Simulation summary

α-Al2O3 (R-3c), C on O's site next to Si on Al's site, charge +2, spin 1/2, about C1 symmetry, nucleus: Al with 6 O at 1.83 to 2.01 Å, 2.95 Å from the atom with the most spin by PBEsol on HSE06 geometries → quadrupole coupling constant CQ(²⁷Al) 5.55 MHz, spin-up minus spin-down electron count in the atom's Voronoi cell 0.007 electrons